- Ti(OH)F₂–OTi(OH)₃ in aqueous solution, before any attack on the bond shown by the dash: ωB97M-V/SMD//B3LYP-D4 Ti-O Wiberg bond order (bond to the leaving group) 1.11, intrinsic atomic orbital charge on the central Ti 1.63 e, intrinsic atomic orbital charge on the leaving O -0.73 e, HOMO energy -11.644 eV, LUMO energy (may be a diffuse state) 0.278 eV
- amorphous 1:4:1 indium-gallium-zinc oxide, O atom (bonded to 2 Ga and 2 Zn at 1.86 to 2.29 Å), defect-free, quenched sample 6: r2SCAN with semicore states (remark: such values missed their lab check; a learned potential made the glass; the sign means little, as η is near 1) quadrupole coupling C_Q of ¹⁷O -3.29 MHz